Mo(PhEt)2 adsorbed on Mo(110) precovered with 9.1 H per nm², 1.75 nm² cell, PhEt: ethylbenzene | r²SCAN+rVV10//rev-vdW-DF2 (remark: the same calculation in rev-vdW-DF2 missed its lab check on clean surfaces) | change in adsorption energy relative to the clean surface (positive = weaker binding) 0.26 eV
CHOH adsorbed on the MeCp-precovered Rh(111) surface (1.9 MeCp/nm²), slab cell with a surface area of 1.57 nm² | r²SCAN+rVV10//rev-vdW-DF2 (remark: the same calculation in rev-vdW-DF2 missed its lab check on clean surfaces; the slab's lower magnetic state isn't used; the clean surface's cell may differ in width) | change in adsorption energy relative to the clean surface (positive = weaker binding) 0.03 eV